DFT results

| Compound | Space group | System | Theory | Remark | Result |
|---|---|---|---|---|---|
| gas-phase reaction Zr(OMe)3(OEt) → Zr(OH)(OMe)3 + C2H4 | - | - | PBE0-D3(BJ) | not checked against measurements | ΔH_298K for the reaction 76.4 kJ mol⁻¹; entropy change of the reaction at 298 K and 1 bar 169 J/(mol K) |
| cubic aluminum | Fm-3m, no. 225 | freestanding [111]-oriented nanowire, 1.27 nm in diameter,, 55 atoms per repeat | DFT (r2SCAN) | this method missed its lab check on elements' work functions | workfunction ϕ 4.19 eV |
| SiH3I adsorbed on the Co/Si termination of CoSi(100) | - | - | optB88-vdW//rev-vdW-DF2 | the same calculation in rev-vdW-DF2 missed its lab check; some starts fell apart, so it may be short-lived | surface binding energy of the adsorbate, Eb (negative if bound) -1.96 eV; formation energy referenced to gas-phase SiH4, HI and H2 -2.63 eV |
| diamond (111) face with all top-layer carbon atoms singly terminated by hydrogen | - | band of the Mo-Cl stretch of Cl bonded to Mo (mixed with the skeletal bend at Mo bonded to C, Cl and two O; one mode per cell) at the reacting site after the step C-H* + MoO2Cl2 → C-MoO2Cl* + HCl, 0.9 nm² cell | DFT (PBEsol) | not checked against measurements; the product may have lower forms; rough, from few k-points | IR intensity per cell summed over both in-plane directions 72 km/mol |
| gas-phase ion-pair formation e⁻ + SiMe3(OPh) → SiMe3⁺ + OPh⁻ + e⁻ | - | - | ωB97M-V//ωB97X-D3(BJ) | not checked against measurements | 0 K thermochemical threshold energy 8.26 eV |
| BCl3 + Si2Cl6 → BCl2SiCl3 + SiCl4 (silylation, gas phase) | - | - | r²SCAN-D4//ωB97X-D3(BJ) | not checked against measurements | ΔH‡(298 K) relative to separated reactants on the singlet surface 235.2 kJ mol⁻¹ |
| SiO2 on Si(001) | - | Si dangling bond (backed by three Si, a model of the Pb1 centre) near the interface, 0.6 Å into the Si from interface 2, total charge 0, reaction: Si• + H2 → Si-H + H | r²SCAN+rVV10 | one path at one site in one model; the same calculation in HSE06 missed its lab check | energy of the reaction-path starting point relative to the neutral dangling bond and H2 at infinite separation 0.00 eV; saddle-point energy relative to the neutral dangling bond and H2 at infinite separation 1.02 eV; reaction energy from isolated reactants to isolated products 1.14 eV |
| W-site B in amorphous WN | - | mean over sites | PBEsol on r²SCAN geometries | not checked against measurements; a learned potential made the glass; some hops differ from the host atom's; sites were chosen for an easy hop of the host's atom | binding energy to a neighboring W vacancy (positive = attractive) 0.44 eV |